First-principles data

r2SCAN run on ordered Ga0.625Al0.375As (R3m), R3m atomic arrangement with 12% mixed pairs finished: energy relative to the R3m ordering with 38% unlike pairs = -1.427 meV atom⁻¹